Calculated properties

## rutile TiO2 [P42/mnm], Ir on Ti's site, net spin 1 μB at charge 0 and 0 μB at charge -1
HISS + one-dimensional multiphonon theory with HSE06 coupling results
remark: depends on the cell's size; depends on where the coupling is taken; such values missed their lab check badly, and real capture can be far faster
direct NMP electron capture cross section, 300 K, charge state 0: 7.4e-20 cm²